Sr2IrZn [R3m], Zr_{Sr} (site 1 of 2), site fraction 1/14
functional: DFT-PBEsol
density of states within about 0.4 eV of the Fermi energy: 0.618 states/eV per atom

CrPt2Al [P4/mmm], Ga_{Al}, Ga doping level: 25%
functional: DFT (LDA)
density of states within about 0.4 eV of the Fermi energy: 0.652 states/eV per atom
spin polarisation near the Fermi level: 41.20 %
M_tot per cell: 14.05 μ_B
largest on-site spin moment: 2.825 μ_B

Co3CuS8 [R-3]
functional: AM05
density of states within about 0.4 eV of the Fermi energy: 0.589 states/eV per atom

NbV2Cr [C2/m]
functional: hybrid DFT (HSE06)
density of states within about 0.4 eV of the Fermi energy: 0.682 states/eV per atom
ΔE_mix vs. Immm V3Cr and Immm Nb3Cr: 26.88 meV atom⁻¹

Hf3Co4Si4 [Immm], Co_{Hf}⁰ (6-fold site), 33-site supercell
functional: HISS
density of states within about 0.4 eV of the Fermi energy: 0.254 states/eV per atom
spin polarisation near the Fermi level: -3.52 %
M_tot per cell: 15.17 μ_B
largest on-site spin moment: 1.813 μ_B

Y2ScAu2 [P4/mbm]
functional: HSEsol
density of states within about 0.4 eV of the Fermi energy: 0.969 states/eV per atom

B8 aluminium phosphide, Sn_{P}, site fraction 1/18
functional: hybrid DFT (HSE06)
density of states within about 0.4 eV of the Fermi energy: 0.140 states/eV per atom

SrCaNi4Sn2 [P-6m2], In_{Sn}, site fraction 1/8
functional: HISS
density of states within about 0.4 eV of the Fermi energy: 0.451 states/eV per atom

MoFe3Co [P1]
functional: DFT (r2SCAN)
remark: doubtful
density of states within about 0.4 eV of the Fermi energy: 0.572 states/eV per atom
spin polarisation near the Fermi level: -9.61 %
G_Hill: 94.08 GPa
Hill Young's modulus EH: 243.8 GPa
largest on-site spin moment: 2.728 μ_B
Poisson's ratio (Voigt–Reuss–Hill average): 0.296

SrRhPF [P4/nmm]
functional: BLYP
density of states within about 0.4 eV of the Fermi energy: 0.441 states/eV per atom

Ti2TaRu6Al3 [P-3m1], Ti_{Al}⁰ (site 1 of 2), 36-site supercell
functional: r²SCAN+SOC
density of states within about 0.4 eV of the Fermi energy: 0.578 states/eV per atom

Sc4Ir2Pt [R-3m], Vac_{Sc}⁰ (11-fold site), 28-site supercell
functional: mTASK
density of states within about 0.4 eV of the Fermi energy: 0.510 states/eV per atom

FeAl6 [Cmcm], Zn_{Al} (site 2 of 3), site fraction 1/24
functional: DFT-PBEsol
density of states within about 0.4 eV of the Fermi energy: 0.325 states/eV per atom

B2 PdIn, Ta_{In}, site fraction 1/16
functional: hybrid DFT (HSE06)
density of states within about 0.4 eV of the Fermi energy: 0.347 states/eV per atom

TiIrGe [P-62c], Zr_{Ti}, site fraction 1/12
functional: DFT (r2SCAN)
density of states within about 0.4 eV of the Fermi energy: 0.369 states/eV per atom

Co3Pd2 [P63/mmc]
functional: PBEsol+SOC
density of states within about 0.4 eV of the Fermi energy: 1.051 states/eV per atom
largest on-site spin moment: 1.901 μ_B
maximum absolute local orbital moment: 0.097 μ_B

Nb5Ge [Cmmm]
functional: DFT (r2SCAN)
density of states within about 0.4 eV of the Fermi energy: 0.811 states/eV per atom

Ca2Mg3La [P4/mmm], Sr substituting for La, 1 in 4
functional: OFR2
density of states within about 0.4 eV of the Fermi energy: 0.920 states/eV per atom

TiMo3S5Se3 [Cm], Se_{S}⁰ (site 2 of 5), 24-site supercell
functional: OFR2
density of states within about 0.4 eV of the Fermi energy: 0.299 states/eV per atom

Rb2NbCl6 [Fm-3m], Ta_{Nb}, site fraction 1/4
functional: DFT (r2SCAN)
density of states within about 0.4 eV of the Fermi energy: 0.795 states/eV per atom

Au8CdInSb6 [Immm]
functional: SOGGA
density of states within about 0.4 eV of the Fermi energy: 0.452 states/eV per atom

YPdGe2 [P21/m], Zr_{Y}, site fraction 1/8
functional: r²SCAN+SOC
density of states within about 0.4 eV of the Fermi energy: 0.324 states/eV per atom

GaBiSe2Te [P3m1]
functional: r²SCAN-L
density of states within about 0.4 eV of the Fermi energy: 0.087 states/eV per atom

NbTi2Sn2S10 [C2/m]
functional: HSE06+D3(BJ)
density of states within about 0.4 eV of the Fermi energy: 0.133 states/eV per atom

PdNi2InSb [P3m1], In_{Pd}⁰, 30-site supercell
functional: DFT (r2SCAN)
density of states within about 0.4 eV of the Fermi energy: 0.470 states/eV per atom

TaVMn2Ir2Al2 [P-4m2], Al_{Mn}⁰, 32-site supercell
functional: SCAN
density of states within about 0.4 eV of the Fermi energy: 0.489 states/eV per atom

PtNi6Cu [P4/mmm]
functional: DFT (r2SCAN)
density of states within about 0.4 eV of the Fermi energy: 1.050 states/eV per atom
spin polarisation near the Fermi level: -68.85 %
largest on-site spin moment: 0.783 μ_B

Au4Cu5 [I4/mmm], Zn_{Cu} (next to 6 Au and 6 Cu), site fraction 1/15
functional: DFT-PBEsol
density of states within about 0.4 eV of the Fermi energy: 0.265 states/eV per atom

TaIrSi [Pnma]
functional: hybrid DFT (HSE06)
density of states within about 0.4 eV of the Fermi energy: 0.173 states/eV per atom

Y3Fe8Ni [R-3m]
functional: HISS
remark: doubtful: the cells may be in different spin or electronic states, so their differences needn't come from the stated change
density of states within about 0.4 eV of the Fermi energy: 0.379 states/eV per atom
spin polarisation near the Fermi level: -28.37 %

Zr6N [C2/m]
functional: DFT-PBEsol
density of states within about 0.4 eV of the Fermi energy: 0.934 states/eV per atom

LaYRh2Ge4 [C2/m]
functional: HISS
density of states within about 0.4 eV of the Fermi energy: 0.271 states/eV per atom